{"formula": "ZnO:Mo (P63mc, [Mo] = 1.2×10²¹ cm⁻³, 2.78% of Zn sites)", "case": "periodic impurity array (q = 0), undoped r2SCAN latt. params., site sym. 3m, w/o SOC", "xc": "r2SCAN", "remark": "not checked against measurements", "mean energy of the second-lowest minority-spin Mo d level in the conduction band (above the valence band edge) [eV]": 3.24, "bottom of the second-lowest minority-spin Mo d level in the conduction band (above the valence band edge) [eV]": 3.20, "top of the second-lowest minority-spin Mo d level in the conduction band (above the valence band edge) [eV]": 3.44, "filling of the second-lowest minority-spin Mo d level in the conduction band [%]": 0.0, "share on Mo of the second-lowest minority-spin Mo d level in the conduction band [%]": 71}